Boltzmann equation in r²SCAN+U predicts that Ruddlesden–Popper Mn2Ca3O7 (Cmc21) has a share of the lattice thermal conductivity that is tunnelling between modes at 300 K by the Boltzmann equation in r2SCAN+U of 15.51 % and a mean width of the phonons, as a share of their frequency, at 300 K by the Boltzmann equation in r2SCAN+U of 2.25 %.

Boltzmann equation in r²SCAN+U+rVV10 predicts that MoLaO3 (Pnma) has a share of the lattice thermal conductivity that is tunnelling between modes at 300 K by the Boltzmann equation in r2SCAN+U of 7.00 % and a mean width of the phonons, as a share of their frequency, at 300 K by the Boltzmann equation in r2SCAN+U of 2.10 %.

Boltzmann equation in r²SCAN+U predicts that CrLaTeO6 (P-31c) has a share of the lattice thermal conductivity that is tunnelling between modes at 300 K by the Boltzmann equation in r2SCAN+U of 3.76 % and a mean width of the phonons, as a share of their frequency, at 300 K by the Boltzmann equation in r2SCAN+U of 0.94 %.

Boltzmann equation in r²SCAN+U gives delafossite cuprous chromite a share of the lattice thermal conductivity that is tunnelling between modes at 300 K by the Boltzmann equation in r2SCAN+U of 0.23 % and a mean width of the phonons, as a share of their frequency, at 300 K by the Boltzmann equation in r2SCAN+U of 1.06 %.